Computed values

Cd2SiO4 in Fddd was studied in LDA, where its mean atomic volume equals 12.0 Å3/atom. Within RPA, orthorhombic arsenic anhydride (r2SCAN-optimized structure) is found to have a crystal cohesive energy of 3.90 eV atom⁻¹. In the lab, As2O5 (P212121) shows a cohesive energy of 4.0329 eV per atom (0 K).